At the HSE06 on r²SCAN geometries level, an O atom (neighbours In at 2.09 Å (which has 6 O), In at 2.11 Å (3 O), In at 2.12 Å (5 O); 3.29 Å from the defect) at an O vacancy holding one H (charge 0; as H on metal; the missing O was bonded to 1 In and 2 Zn; nearest metals Zn at 1.6 Å, Zn at 2.0 Å, In at 2.1 Å, Zn at 3.8 Å and In at 4.0 Å) in low-density non-crystalline InGaZnO4 (mass density 5.24 g/cm³) (remark: not checked against measurements; a learned potential made the glass; it may ionize in a larger cell; this form is never the stable one in HSE06) shows a one-third of the trace of the ¹⁷O hyperfine tensor of -97.0 MHz, a smallest-magnitude principal value of the ¹⁷O hyperfine tensor of -86.0 MHz, an oxygen-17 principal hyperfine parameter A of intermediate magnitude of -87.0 MHz and a ¹⁷O hyperfine principal value (largest in magnitude) of -119 MHz.
At the LAK on r²SCAN geometries level, an O atom (neighbours Ga at 1.98 Å (which has 3 O), In at 2.17 Å (5 O), Zn at 2.17 Å (3 O), In at 2.21 Å (6 O); 2.8 Å from the defect) at an O vacancy with one H 3.4 Å away (charge 0; as H on metal; the missing O was bonded to 3 In and 1 Zn; the metals nearest to the vacant site are Ga at 1.7 Å, In at 1.8 Å, In at 2.3 Å, Zn at 2.9 Å and In at 3.6 Å) in amorphous mixed oxide of indium, gallium and zinc in the atomic proportions 2:1:1 (remark: not checked against measurements; a learned potential made the glass; this form is never the stable one in HSE06) shows a one-third of the trace of the ¹⁷O hyperfine tensor of -79.0 MHz, a smallest-magnitude principal value of the ¹⁷O hyperfine tensor of -68.0 MHz, an oxygen-17 principal hyperfine parameter A of intermediate magnitude of -68.0 MHz and a ¹⁷O hyperfine principal value (largest in magnitude) of -102 MHz.
At the HSE06 on r²SCAN geometries level, an O atom (neighbours Zn at 2.00 Å (which has 4 O), Zn at 2.04 Å (5 O), In at 2.28 Å (5 O), Zn at 2.37 Å (4 O), In at 2.53 Å (5 O); 2.25 Å from the defect) at an O vacancy with one H 2.8 Å away (charge 0; as H on metal; the missing O was bonded to 2 In, 1 Ga and 1 Zn; the metals nearest to the vacant site are In at 1.2 Å, Zn at 1.9 Å, Ga at 2.5 Å, In at 3.2 Å and Zn at 3.4 Å) in amorphous mixed oxide of indium, gallium and zinc in the atomic proportions 1:3:6 (remark: not checked against measurements; a learned potential made the glass; it may ionize in a larger cell; this form is never the stable one in HSE06) shows a one-third of the trace of the ¹⁷O hyperfine tensor of -135 MHz, a smallest-magnitude principal value of the ¹⁷O hyperfine tensor of -121 MHz, an oxygen-17 principal hyperfine parameter A of intermediate magnitude of -121 MHz and a ¹⁷O hyperfine principal value (largest in magnitude) of -165 MHz.